DFT results

DFT (r2SCAN) predicts that a Ba3Ti2S7(101) slab (No. 139) (outermost layer half a plane of S, subsurface TiS, S and Ba, from the bulk band edges) has a valence band maximum below the vacuum level of 5.37 eV. DFT (r2SCAN) gives a Mn3Co(001) slab (No. 139) (outermost layer Co, subsurface Mn) an E_vac − EF of 3.64 eV. r2SCAN with HSE06 band edges gives H_i in Na2Te2O5 (No. 15) (at the allowed chemical potentials that minimize its formation energy) (remark: further charges may be stable) a formation energy in the +1 charge state with the Fermi level at the valence band maximum of -1.20 eV, a formation energy in the 0 charge state with the Fermi level at the valence band maximum of 1.79 eV and a formation energy in the -1 charge state with the Fermi level at the valence band maximum of 4.75 eV. DFT (r2SCAN) gives a Zr5Ga2C3(01-12) slab (No. 166) (outermost layer Ga, subsurface Zr, Zr, C and ZrC) a surface energy per unit area of 1.80 J/m2. DFT (r2SCAN) gives the (101) surface of YPtGa (Pnma) (ending in YPt over Y) an E_vac − EF of 3.24 eV. r2SCAN+rVV10 with HSE06 band edges predicts that thulium at the silver position in chalcopyrite silver gallium selenide (I-42d) (remark: further charges may be stable; 4f levels left out) has a (2+/+) double donor level above the valence band of 1.38 eV, a (2+/+) double donor level below the conduction band of 0.06 eV, a (+/0) donor level above the valence band of 1.42 eV and a (+/0) donor level below the conduction band of 0.01 eV. PBE0 predicts that In_Ga–Ti_Ga in β-Ga2O3 (No. 12) has an association energy for (In_Ga-Ti_Ga)⁺ formed from In_Ga⁰ + Ti_Ga⁺ (positive = bound) of 0.03 eV and an association energy for (In_Ga-Ti_Ga)⁰ formed from In_Ga⁰ + Ti_Ga⁰ (positive = bound) of 0.01 eV. hybrid DFT (HSE06) gives Cl_Se in Ge4Se9 (No. 29) (Wyckoff site 4a, x = 0.15, y = 0.34, z = 0.48) (remark: further charges may be stable) a (+/-) transition level above the valence band of 1.29 eV and a (+/-) transition level below the conduction band of 1.07 eV.